{"compound": "tetragonal ZnNb2Hf2 (110)", "space_group": "I4/mmm", "system": "9.4 Å film", "method": "DFT-LDA", "density of states within about 0.2 eV of the Fermi level [states/eV per atom]": 1.025}
{"compound": "ZnCr2Te4", "space_group": "Fd-3m", "method": "HISS", "largest spin moment on one atom [μB]": 3.442}